First-principles data

OV$_{8}$ (space group P4$_{2}$/mnm) | Meep, on r2SCAN | 193 nm extinction ratio as a wire-grid polarizer: 11.4 dB | wire-grid transmission for the passed polarisation at 193 nm: 30 %
Bi$_{2}$O$_{4}$Sr (space group C2/m), gap: HSE06, wavelength: 193, period: 100, width: 30, height: 100 | Meep, on r2SCAN+rVV10 with the gap of HSE06 | 193 nm extinction ratio as a wire-grid polarizer: 25.3 dB | wire-grid transmission for the passed polarisation at 193 nm: 42 %